{"formula": "B₄CaO₇", "sg": "Pmn2₁", "case": "(210) surface plane", "xc": "DFT (r2SCAN)", "surface energy [J/m²]": 1.21}
{"formula": "Bi₁₅GdSe₁₆Te₁₆", "sg": "P1", "case": "(101̄) surface plane", "xc": "r²SCAN+rVV10", "surface energy [J/m²]": 0.41}
{"formula": "Pb2HfO6", "sg": "P2/c", "case": "(310) surface", "xc": "DFT (r2SCAN)", "surface energy [J/m²]": 1.06}
{"formula": "AgO₆RuTi", "sg": "Cmmm", "case": "(201) surface plane", "xc": "DFT (r2SCAN)", "remark": "perhaps lowered by a distortion", "surface energy [J/m²]": 0.65}